When rhombohedral Sr2Au3Ge (R-3m, no. 166) is calculated with MACE-MPA-0 (machine-learned potential), the lowest optical phonon frequency at Γ (imaginary shown as negative) is 11.84 1/cm.
When Mg2Zn2S3Te (Amm2) is calculated with DD-r2SCANH, the theoretical E_gap is 2.7 eV.
When BaCaIr2N2 (P-4m2) is calculated with PET-MAD-S 1.6 (machine-learned potential) (remark: without LO-TO splitting), the highest phonon wavenumber at q = 0 (without LO–TO splitting) is 800 1/cm.
When orthorhombic TiWCoCu (Pmmm, no. 47) (+2% uniaxial strain along [001]) is calculated with HISS, the N(E) within ~0.2 eV of E_F is 0.570 states/eV per atom, the avg. Fermi velocity v_F is 4.787 10⁵ m/s, the strain-induced change in total energy is 1.848 meV atom⁻¹ and the applied uniaxial stress (σ > 0 for tension) is 2.982 GPa.
When SrCaMn4Ge4 (Cmmm) is calculated with DFT-PBEsol, the cell volume per atom is 17 Å3/atom.
When orthorhombic SrLuCuS3 (Cmcm, no. 63) is calculated with DFT-PBEsol, the theoretical E_gap is 1.1 eV.
We ran GW (G₀W₀@r2SCAN) on Co4S3OCl4 (P3m1) and found that its theoretical direct gap E_g,dir is 1.824 eV.
When rhombohedral MgCd2Zn2O5 (R3m, no. 160) (+1% biaxial strain in the (10-10) plane) is calculated with SevenNet-0+D3(BJ) (machine-learned potential), the cell volume per atom is 14 Å3/atom.